Computed values

* C58H32Si10 glass (2.470 g/cm3): r2SCAN+rVV10 (remark: a learned potential made the glass; the glass is under strong stress) harmonic c_V at 100 K 0.165 kJ/(kg K), harmonic c_V at 150 K 0.328 kJ/(kg K), harmonic c_V at 200 K 0.498 kJ/(kg K), harmonic c_V at 250 K 0.667 kJ/(kg K), harmonic c_V at room temperature 0.832 kJ/(kg K), harmonic c_V at 400 K 1.13 kJ/(kg K)
* 52.5Al2O3–16.9B2O3–18.6SiO2–11.9CaO glass (mol%): r2SCAN+rVV10 (remark: a learned potential made the glass) harmonic c_V at 500 K 1.03 kJ/(kg K), harmonic c_V at 600 K 1.09 kJ/(kg K)
* glassy Fe72Co15B13: r2SCAN (remark: a learned potential made the glass) harmonic c_V at 500 K 0.471 kJ/(kg K), harmonic c_V at 600 K 0.478 kJ/(kg K)
* amorphous B55C28H17 at 2.052 g/cm³: r2SCAN+rVV10 (remark: a learned potential made the glass) harmonic c_V at 500 K 1.73 kJ/(kg K), harmonic c_V at 600 K 1.91 kJ/(kg K)
* amorphous Zr41Ca27Hf23Cu9: r2SCAN (remark: a learned potential made the glass; the alloy has partly unmixed) harmonic c_V at 100 K 0.201 kJ/(kg K), harmonic c_V at 150 K 0.232 kJ/(kg K), harmonic c_V at 200 K 0.244 kJ/(kg K), harmonic c_V at 250 K 0.251 kJ/(kg K), harmonic c_V at room temperature 0.254 kJ/(kg K), harmonic c_V at 400 K 0.258 kJ/(kg K)
* 41.8Al2O3–58.2ZrO2 glass (mol%): r2SCAN+rVV10 (remark: a learned potential made the glass) harmonic c_V at 100 K 0.189 kJ/(kg K), harmonic c_V at 150 K 0.319 kJ/(kg K), harmonic c_V at 200 K 0.429 kJ/(kg K), harmonic c_V at 250 K 0.516 kJ/(kg K), harmonic c_V at room temperature 0.582 kJ/(kg K), harmonic c_V at 400 K 0.670 kJ/(kg K)
* 62.4SnO2–30.1GeO2–7.5In2O3 glass (mol%): r2SCAN+rVV10 (remark: a learned potential made the glass) harmonic c_V at 500 K 0.474 kJ/(kg K), harmonic c_V at 600 K 0.491 kJ/(kg K)
* As9S85Se6 glass: r2SCAN+rVV10 (remark: a learned potential made the glass) harmonic c_V at 100 K 0.348 kJ/(kg K), harmonic c_V at 150 K 0.442 kJ/(kg K), harmonic c_V at 200 K 0.504 kJ/(kg K), harmonic c_V at 250 K 0.543 kJ/(kg K), harmonic c_V at room temperature 0.569 kJ/(kg K), harmonic c_V at 400 K 0.599 kJ/(kg K)
* amorphous C43Si31H26 at 2.373 g/cm³: r2SCAN+rVV10 (remark: a learned potential made the glass) harmonic c_V at 100 K 0.173 kJ/(kg K), harmonic c_V at 150 K 0.346 kJ/(kg K), harmonic c_V at 200 K 0.521 kJ/(kg K), harmonic c_V at 250 K 0.684 kJ/(kg K), harmonic c_V at room temperature 0.827 kJ/(kg K), harmonic c_V at 400 K 1.05 kJ/(kg K)
* amorphous Zr90Ge5Te5 oxide: r2SCAN+rVV10 (remark: a learned potential made the glass) harmonic c_V at 500 K 0.539 kJ/(kg K), harmonic c_V at 600 K 0.557 kJ/(kg K)
* 83ZnO–17In2O3 glass (mol%): r2SCAN+rVV10 (remark: a learned potential made the glass) harmonic c_V at 100 K 0.209 kJ/(kg K), harmonic c_V at 150 K 0.297 kJ/(kg K), harmonic c_V at 200 K 0.362 kJ/(kg K), harmonic c_V at 250 K 0.408 kJ/(kg K), harmonic c_V at room temperature 0.441 kJ/(kg K), harmonic c_V at 400 K 0.480 kJ/(kg K)
* 14.9Nb2O5–18.4PbO–66.7TeO2 glass (mol%): r2SCAN+rVV10 (remark: a learned potential made the glass) harmonic c_V at 100 K 0.179 kJ/(kg K), harmonic c_V at 150 K 0.245 kJ/(kg K), harmonic c_V at 200 K 0.294 kJ/(kg K), harmonic c_V at 250 K 0.330 kJ/(kg K), harmonic c_V at room temperature 0.356 kJ/(kg K), harmonic c_V at 400 K 0.391 kJ/(kg K)